Computed values

r2SCAN predicts that Mg5Al9 (R-3m) has a mean Mg Bader volume of 7.5 Å^3 and a mean Al Bader volume of 25.5 Å^3. GW (G0W0@r2SCAN) predicts that Mg8ZnN6 (P63/mcm) has a calculated minimum direct band gap of 2.62 eV, a spectral weight of the quasiparticle peak at the VBM of 0.74, a CBM quasiparticle weight Z of 0.80, a calculated band gap with SOC of 2.62 eV and a calculated minimum vertical band gap in the presence of SOC of 2.62 eV. r2SCAN predicts that Y3CBi (Cmcm) has a mean Y Bader volume of 18.6 Å^3, a mean C Bader volume of 22.0 Å^3 and a mean Bi Bader volume of 43.8 Å^3. r2SCAN predicts that Hf3Co2NiGa3 (P-62m) has an electronic density of states N(EF) with SO coupling of 0.49 per eV per atom. r2SCAN+U predicts that K2EuSiSe5 (P21/c) has a mean Eu spin moment together with the spin it induces in its surroundings of 6.97 μ_B. r2SCAN predicts that Zr6Mn2Pt (Immm) has a cell volume per atom of 20 A^3/atom. r2SCAN gives C14 Laves phase TbTc2 a ρλ product along the least favorable axis of 14.2 ×10⁻¹⁶ Ω m². r2SCAN predicts that Sc6SiP2Se3 (C2/m) has a CIE L* of 66, a CIE a* of 1, a b* (CIELAB color) of 4 and a CIELAB chroma C* of 4.